DFT results

compound  symmetry  case  method  remark  result
intermetallic PaCoSn  F-43m, #216  -  r²SCAN  -  average volume per atom 21.3 Å^3/atom
nickel vanadium oxide Ni4VO5  I4/m, #87  -  r2SCAN+U  -  shear modulus μ 103 GPa; Young's modulus E 264 GPa
indium molybdenum oxide In2MoO6  Pbcn, #60  -  HSE  -  theoretical band gap Eg 3.25 eV
calcium thulium magnesium sulfide CaTm5MgS8  Immm, #71  -  GGA-PBEsol  -  formation enthalpy -2.01 eV/atom
PrOs4P12  Im-3  -  r²SCAN  4f moments left out  net magnetization 0.00 μB/atom
intermetallic Ca4LaIr  I4/m, #87  wavelength: 633, thickness: 10  GGA-PBEsol  -  average 400–700 nm optical absorption per particle volume for a small spherical nanoparticle in water 36.6 μm² per μm³; average 700–1350 nm optical absorption per particle volume for a small spherical nanoparticle in water 6.5 μm² per μm³; avg. imaginary dielectric constant from band-to-band transitions (800–2500 nm) 31.3
SrAlGeO3(BO3)  R-3, #148  -  HSE  -  lattice contribution to the a-axis thermal conductivity at 300 K (HSE06 + BTE) 10.10 W m-1 K-1; phononic thermal conductivity κph parallel to the crystallographic b axis at 300 K from the BTE at the HSE06 level 10.10 W m-1 K-1; c-axis lattice thermal conductivity at 300 K from the Boltzmann transport equation with HSE06 2.78 W m-1 K-1; MFP below which phonons contribute 50% of κ_lat at 300 K (HSE06, BTE) 24.5 nm; directionally averaged lattice thermal conductivity κL of the isotopically pure crystal at 300 K from the HSE06 phonon BTE 7.76 W m-1 K-1; relative weight of the four-phonon channel in the scattering of phonons that carry heat, from HSE06-based Boltzmann transport at 300 K 6.2 %
LiGa2AsTe2  I-4m2, #119  -  DD-r2SCANH with spin-orbit coupling  -  difference between the lowest direct and fundamental band gaps (E_dir − Eg) in DD-r2SCANH 0.00 eV
tin germanide Sn3Ge  P-4m2, #115  -  r²SCAN  -  formation enthalpy 0.04 eV/atom
lithium magnesium niobium oxide Li2MgNb4O8  P2/m, #10  -  r²SCAN  -  theoretical direct gap Eg^dir 1.74 eV
thallium indium fluoride TlInF6  R-3, #148  -  HSE  -  m*_DOS,e (HSE06) 0.53 m₀; n-type Fermi surface complexity factor Nv*K* from HSE06 1; HSE06 electron effective mass along the lightest direction 0.48 m₀; largest principal electron effective mass (HSE06) 0.56 m₀; assured electron Fermi-surface complexity factor Nv*K* at the HSE06 level 1; assured electron density-of-states effective mass (HSE06) 0.53 m₀
Zn4Ge3Se10  I-42d, #122  -  r2SCAN+rVV10  -  average volume per atom 24.3 Å^3/atom
magnesium arsenide MgAs2  I4122, #98  (101) facet  r²SCAN  -  specific surface energy 0.74 J/m²
Ge2Te3 (0001) surface  P-31m, #162  -  r2SCAN+rVV10  -  specific surface energy 0.12 J/m²
niobium(IV) oxychloride (NbOCl2)  C2, #5  -  DD-r2SCANH with spin-orbit coupling  -  theoretical band gap Eg 2.49 eV
intermetallic Hf4Pd5Sn4  P-43m, #215  -  r²SCAN  -  average volume per atom 20.1 Å^3/atom
aluminum molybdenum oxide AlMoO3  R3c, #161  temperature: 300, mass of: Al, mass: 96.0  Boltzmann equation in r2SCAN+U, with Al's mass set to 96  -  mean fractional linewidth ⟨Γ/ω⟩ at T = 300 K from the phonon BTE (r2SCAN+U, one element assigned a different mass) 1.62 %; relative coherence contribution to the lattice thermal conductivity at 300 K (BTE, r2SCAN+U, mass of one element modified) 2.96 %; ratio of four-phonon to total scattering for heat-transporting modes at T = 300 K in an r2SCAN+U BTE calculation with the mass of one atomic species altered 6.4 %; mean free path Λ50 at which the normalised cumulative κ_lat reaches 0.5 (r²SCAN+U BTE, one element's mass modified, T = 300 K) 58.3 nm
Rb5Na2Er3(IO3)F15  P3m1, #156  gap: G0W0  the Bethe-Salpeter equation (on r2SCAN's bands, from G0W0's gap)  4f levels left out  theoretical first bright exciton energy (based on the G0W0 gap) 6.08 eV
rhenium ruthenium gallium germanide ReRu2GaGe4  P-4n2, #118  -  r²SCAN  -  net magnetization 0.00 μB/atom
Ag2Cd2GaAsTe6 (100) surface  Cm, #8  -  r²SCAN  -  specific surface energy 0.20 J/m²
Mn2Si  P63/mmc  -  r2SCAN, from the optical spectrum  -  free-carrier plasma frequency ωp 4.39 eV
titanium rhenium carbide TiReC2  P63/mmc, #194  (10-11) facet  r²SCAN  -  specific surface energy 2.07 J/m²
CoNi2Ga2Ge  Amm2  -  GGA-PBEsol  -  ρ_calc 7.89 g/cm^3; signed distance to the hull of all other phases (positive above) 14 meV per atom; N(EF) 0.37 per eV per atom
niobium rhodium germanide NbRhGe  P-62m, #189  (10-11) facet  r2SCAN+rVV10  -  workfunction 4.27 eV